| Compound | Theory | Largest spin moment on one atom [μB] | experiment |
|---|---|---|---|
| 1T-MnSe2 | HISS | 3.929 | MnSe2 (pyrite, Pa-3): ordered moment = 5 μB (for Mn) |